First-principles data

formula, symmetry, method, formation energy from the elements [eV/atom]
Bi3SbTe6, "Pm, No. 6", rVV10, -0.2
ordered Rh5Zn0.5Cd0.5, "I4/mmm, No. 139", r2SCAN meta-GGA, 0.0